r2SCAN+rVV10 gives a surface N atom (bonded to 2 H and Si, and to Hf of the adsorbate; 0.1 Å above the adsorbate-free surface's top heavy atom) beside intact adsorbed HfBr4 on amorphous Si3N4 with 4.3 NH2 and 4.3 NH per nm² (coverage 0.86 per nm²) (remark: one small patch, and a learned potential made the glass; the surface is metastable, as it has a lower form; at best metastable, as a reacted form is lower) a N–H bond length of 1.02 Å, a N–Si bond length of 1.77 Å and a N–Hf(ads) bond length of 2.35 Å.